With r2SCAN+rVV10//rev-vdW-DF2, we obtain for solid Ga(C2H6Se)Cl3 (C2H6Se has SMILES C[Se]C) (molecular crystal, space group Pbcm, 4 formula units per primitive cell) (remark: the same calculation in rev-vdW-DF2 missed its lab check on differences between like compounds) a static sublimation energy (no vibrations) of 105.8 kJ/mol and a sublimation enthalpy at 298 K of 100.2 kJ/mol.
With r2SCAN, we obtain for vacant O site in amorphous In–Ga–Zn oxide (In:Ga:Zn = 2:1:2) (161-atom supercell, sample 4, EF at the CBM, referenced to ½O2) (remark: a learned potential made the glass; not checked against measurements; corrected for the glass's own relaxation) a formation energy at the most stable site (charge +2) of 1.53 eV.
Calculations on a substrate-free HfO2 film 6 cation layers thick, cut parallel to the (100) plane of the monoclinic P21/c crystal (surface loading of 2 H2O for every 27 Å² of each face) with r2SCAN+rVV10 (remark: not checked against measurements) yield a mean bond length of O bound to 4 cations (at the surface) of 2.18 Å, a mean Bader charge of O bound to 4 cations (at the surface) of -1.35 e, a mean bond length of OH bound to 1 cation (at the surface) of 2.05 Å, a mean Bader charge of OH bound to 1 cation (at the surface) of -0.65 e, a mean bond length of OH bound to 2 cations (at the surface) of 2.11 Å and a mean Bader charge of OH bound to 2 cations (at the surface) of -0.67 e.
Calculations on a C atom (in C3H9Si; bonded to 3 H and Si; one of 3 alike) of reacted SiMe3Cl (split into C3H9Si (on O) and Cl (with no bond to the surface)) on a-Al2O3 (7.2 OH/nm²) (adsorption density 0.90 nm⁻²) with HSE06 ΔSCF on r2SCAN+rVV10 geometries (remark: not checked against measurements; one small patch, and a learned potential made the glass; the surface is metastable, as it has a lower form; other products may be lower) yield a core-level C 1s binding-energy shift (relative to C bonded to 3 H and Si in gaseous SiMe3Cl) of -0.98 eV.
Calculations on the H-transfer step from adsorbed SiHF3 to the Ir(211) surface, SiHF3* → SiF3* + H* with harmonic transition-state theory on RPBE//rev-vdW-DF2 (remark: it probably has a faster way to split; DFT didn't follow the whole path; the reactant is unbound in this method, so this means little) yield a log10 of the forward rate constant in s⁻¹ (200 °C) of 2.3, a log10 of the forward rate constant in s⁻¹ (300 °C) of 3.9 and a log10 of the forward rate constant in s⁻¹ (400 °C) of 5.1.
With r2SCAN with half a core hole, we obtain for an O atom (neighbours Ga at 1.82 Å (which has 4 O), Zn at 1.95 Å (4 O), Zn at 1.99 Å (4 O); 2.77 Å from the defect) at an O vacancy (charge +2; the missing O was bonded to 1 In, 2 Ga and 1 Zn; nearest metals Zn at 2.3 Å, In at 2.6 Å, Ga at 2.8 Å, Ga at 2.9 Å and Ga at 3.1 Å) in a-InGaZnO (In:Ga:Zn = 1:3:6) (spectrum broadened by 1 eV, photon energies calibrated using the experimental ZnO peak) (remark: such values missed their lab check; a learned potential made the glass) an onset of the O K-edge absorption (where the cross-section reaches 0.25 Mb) of 531.95 eV, a centroid of the O K-edge absorption (over 528 to 548 eV) of 538.66 eV, a peak energy of the O K-edge absorption (1st of 3 peaks) of 536.2 eV, a peak energy of the O K-edge absorption (2nd of 3 peaks) of 537.5 eV and a peak energy of the O K-edge absorption (3rd of 3 peaks) of 543.1 eV.
Calculations on La on Ti's site in rutile TiO2 (P42/mnm) with DD-RSH-CAM yield a distance from the La atom to its nearest neighbour, O (charge +1) of 2.22 Å, a displacement of the La atom from the lattice site (charge +1) of 0.55 Å, a distance from the La atom to its nearest neighbour, O (charge -1) of 2.23 Å and a displacement of the La atom from the lattice site (charge -1) of 0.31 Å.
Calculations on a gallium dangling bond back-bonded to three nitrogen atoms near the interface of SiO2 on polar GaN faces (0.6 Å inside GaN from interface 1, SiO2/GaN on the (0001) Ga face) with HSE06 (remark: one site in one model) yield a net spin moment (charge state +1) of 0.00 μB, a length of the Ga atom's shortest bond, to N (charge state +1) of 1.868 Å and an intrinsic atomic orbital (IAO) charge of the Ga atom (charge state +1) of 0.96 e.